{"compound": "Ba₂Au₆AgZn(010) surface", "space_group": "C2/m, No. 12", "system": "10.3 Å thick", "method": "LDA", "D(E) averaged from about 0.2 eV below to about 0.2 eV above E_F [states/eV per atom]": 0.391}
{"compound": "HfTiSi₂O₈(001) surface", "space_group": "Immm, No. 71", "system": "9.6 Å thick", "method": "HSE06", "E_vac − E_VBM [eV]": 8.00}